Calculated properties

[r2SCAN+rVV10] amorphous IZO (In:Zn = 58:42) (remark: a learned potential made the glass): density = 6.539 g/cc, modulus of elasticity = 108 GPa, average cation coordination number = 5.07, mean bond length ⟨d⟩ = 2.105 angstrom, ΔE_form = -1.69 eV/atom
[r2SCAN] Ni-Ti-W-Si glass (28 at.% Ti, 15 at.% W and 6 at.% Si, balance Ni) (remark: a learned potential made the glass): density = 9.246 g/cc, mean coordination number ⟨r⟩ = 12.4, mean bond length ⟨d⟩ = 2.649 angstrom, ΔE_form = -0.210 eV/atom
[a learned potential] amorphous Sb21Si11S38.8Te29.2: density = 4.111 g/cc, number density (ρN) = 31.58 atoms/nm³, average coordination = 2.629
[r2SCAN] Co-B-Fe-Si glass (26 at.% B, 20 at.% Fe and 14 at.% Si, balance Co) (remark: a learned potential made the glass): density = 7.153 g/cc, mean coordination number ⟨r⟩ = 11.6, mean bond length ⟨d⟩ = 2.382 angstrom, ΔE_form = -0.0884 eV/atom